| Formula | Symmetry | System | Theory | Remark | Result |
|---|---|---|---|---|---|
| hexagonal GaN (P63mc) in which Zn substitutes for 2.08% of the Ga (dopant concentration 9.2×10²⁰ cm⁻³) | - | periodically doped with neutral impurities, r2SCAN cell parameters from before doping, excluding SOC | LAK on r2SCAN geometries | not checked against measurements | no. of itinerant holes per dopant atom 1 |
| monoclinic Ga$_{2}$O$_{3}$ | - | C in an interstitial position, total magnetic moment 1 μB for q = +3 and 0 μB for q = +2, metastable configuration at q = +2 | HISS | one charge is never the lowest (negative U); a lower electronic state was found; one vibration describes it poorly; such barriers missed their lab check, and real ones can be far lower | classical barrier for electron capture at charge state +3 (configuration-coordinate diagram) 0.00 eV; Marcus electron-capture barrier, q = +3 0.00 eV |
| interstitial H near the pseudomorphic Al$_{0.25}$Ga$_{0.75}$N/GaN(0001) interface | - | 0.1 Å into the Al0.25Ga0.75N from interface 2, the N face, (000-1), of GaN against Al0.25Ga0.75N, bonded to 1 Ga + 1 N at charge +1, bonded to 1 Al + 2 Ga at charge -1 | HSE06 hybrid DFT | one site in one model; its depth differs with its charge; this method missed its lab check | Hubbard U of the defect level, U_eff, with q = 0 as the middle charge state -1.71 eV |
| wurtzite AlN | P6$_{3}$mc, no. 186 | Ge replacing N, M$_{tot}$ = 1 μ_B at q = 0, M$_{tot}$ = 0 μ_B at q = -1 | HISS | such values missed their lab check | vertical PL energy, conduction band electron captured by the defect at q = 0 2.44 eV; vertical absorption energy for exciting an electron from the defect at charge -1 to the conduction band 3.95 eV; E$_{em}$ for hole capture at q = -1 (vertical, if radiative) 2.67 eV; vertical optical transition energy for hole ionization at q = 0 4.18 eV |